Computed values

1. (001)-(2×1) surface of Si0.25Ge0.75 strained to silicon (−3.0%), hydrogen-terminated away from the reaction site, reaction Ge2H6(g) → GeH3* + GeH3* (dissociative adsorption) at the two atoms of one dimer (bare Si and bare Si), 2.36 nm² simulation cell: r2SCAN+rVV10 (remark: one random arrangement of the alloy) length of the new Ge-Si bond in the product (shorter of two) 2.37 Å, length of the new Ge-Si bond in the product (longer of two) 2.37 Å